RPBE run on TmCuSi (No. 194), (101̄2) surface plane finished: barrier to splitting adsorbed NH3 in RPBE = 1.03 eV, barrier to splitting gaseous NH3 in RPBE = 0.18 eV, energy of NH3's fragments side by side in RPBE = -0.64 eV, transition-state energy for splitting NH3 in RPBE = 0.18 eV, adsorption energy of whole NH3 in RPBE = -0.84 eV
RPBE run on YbNiGe (No. 62), (210) surface plane finished: barrier to splitting adsorbed NH3 in RPBE = 1.18 eV, barrier to splitting gaseous NH3 in RPBE = 0.49 eV, energy of NH3's fragments side by side in RPBE = -0.51 eV, transition-state energy for splitting NH3 in RPBE = 0.49 eV, adsorption energy of whole NH3 in RPBE = -0.69 eV